Within r²SCAN (VASP), substitutional Ti on the Ru site at the (111) intrinsic stacking fault in cubic ruthenium (Ru) (space group Fm-3m) (remark: this method missed its lab check) is found to have a change in fault energy per 1% of sites, estimated for a dilute random solid solution of 1.5 mJ/m².

Substitutional Re on the Rh site at the (111) intrinsic stacking fault in cubic rhodium (Rh) (space group Fm-3m) was studied in r2SCAN (remark: this method missed its lab check), where its change in fault energy per 1% of sites, estimated for a dilute random solid solution equals -11.7 mJ/m².

Within r2SCAN, substitutional Ru solute on the Au site at a coherent (111) twin boundary in cubic gold (Au) (space group Fm-3m) (remark: this method missed its lab check) is found to have a change in fault energy per 1% of sites, estimated for a dilute random solid solution of 3.3 mJ/m².

Within r2SCAN, substitutional Ag solute on the Pt site at a coherent (111) twin boundary in cubic platinum (Pt) (space group Fm-3m) (remark: this method missed its lab check) is found to have a change in fault energy per 1% of sites, estimated for a dilute random solid solution of -2.1 mJ/m².

Substitutional Os solute on the Cu site at a coherent (111) twin boundary in cubic copper (Cu) (space group Fm-3m) was studied in r2SCAN (remark: this method missed its lab check), where its change in fault energy per 1% of sites, estimated for a dilute random solid solution equals 1.3 mJ/m².

Substitutional Li on the Al site at the (111) intrinsic stacking fault in cubic aluminum (Al) (space group Fm-3m) was studied in r²SCAN (VASP) (remark: this method missed its lab check), where its change in fault energy per 1% of sites, estimated for a dilute random solid solution equals -1.0 mJ/m².